Computed values

The etch step *NH2 + *NH → *N + NH3(g) (NH3 forming from NH2 and a neighbouring NH; once the site has reacted with 3 HBr) on pristine AlN(10-10) (simulation box with 0.93 nm² in-plane area) was studied in r2SCAN+rVV10, where its N-H distance at the transition state (a bond that the reaction forms) equals 1.28 Å, its nitrogen–hydrogen separation in the transition state for the bond that breaks equals 1.57 Å, its N···Al distance in the TS, shorter of the two bonds that break equals 1.99 Å, its transition-state N-Al bond length, longer of the two bonds broken equals 2.29 Å and its lower limit of the transition-state imaginary vibrational frequency equals 1274 1/cm.